Computed values

According to harmonic transition-state theory on r2SCAN+rVV10//rev-vdW-DF2, the dissociation of adsorbed CH3OH into adsorbed CH3O and H on PF3-precovered Ru(0001) (2.9 PF3 per nm²) (in-plane cell area 1.02 nm²) (remark: the same calculation in rev-vdW-DF2 missed its lab check on clean surfaces' barriers; any barrier to entering the layer is left out) has a log10 of the reaction probability per collision from the gas (300 °C, if the layer doesn't block it) of -1.1. According to harmonic transition-state theory on optB88-vdW//rev-vdW-DF2, CH3OH* → CH3O* + H* on Ir(211) at a MeCp precoverage of 1.6 nm⁻² (in-plane cell area 1.82 nm²) (remark: the same calculation in rev-vdW-DF2 missed its lab check on clean surfaces' barriers; any barrier to entering the layer is left out) has a log10 of the reaction probability per collision from the gas (300 °C, if the layer doesn't block it) of -0.1. According to harmonic transition-state theory on rev-vdW-DF2, the reaction CH3OH* → CH3O* + H* on Mo(110) precovered with 1.7 C6H6 per nm² (1.75 nm² cell) (remark: this method missed its lab check on clean surfaces' barriers; any barrier to entering the layer is left out) has a log10 of the reaction probability per collision from the gas (300 °C, if the layer doesn't block it) of 0.0. At the harmonic transition-state theory on RPBE//rev-vdW-DF2 level, *Al(C2H5)3 decomposition to *Al(C2H5)2 + *C2H5 over the Al-terminated (100) facet of RuAl already covered by 5.6 Cl adatoms per nm² (in-plane cell area 1.07 nm²) (remark: the search may have missed a lower arrangement of the layer; any barrier to entering the layer is left out; may be too fast, as any rise to the separated fragments isn't counted) shows a log10 of the reaction probability per collision from the gas (300 °C, if the layer doesn't block it) of -7.5.